Calculated properties

1. LaAu4AgGa2 (R-3m), Li substituting for Ag, 1 in 4: TM (remark: doubtful) density of states within about 0.4 eV of the Fermi level 0.368 states/eV per atom